Simulation summary

ωB97M-V/SMD//B3LYP-D4 predicts that the intermediate in the aqueous cleavage of the Si-H bond of SiH(GeH3)F-H (a cluster model of SiGe) by water (3 further explicit waters, in pure water, associative path; at this point: adduct) has a WBI of the Si–H bond to the leaving group of 0.89, an IAO atomic charge at the Si centre of 0.97 e, an IAO charge q(H) of the leaving atom of -0.21 e and a WBI(Si–O, new bond) of 0.46.
r2SCAN+rVV10 predicts that the etch step (*Si)GeHF2 + HF(g) + H2O(g) → *SiH + GeHF3(g) + H2O(g) (HF breaking the last Ge-Si back bond, with H2O as the proton's relay) on Si(111) with a single hydrogen atom chemisorbed on each first-layer silicon atom (1.15 nm² cell) (remark: this method missed its lab check on barriers) has an activation energy E_a with respect to the adsorbed reactant state of 1.72 eV, a TS energy relative to isolated reactants of 0.73 eV and a backward activation energy E_a,b (adsorbed products as reference) of 1.23 eV.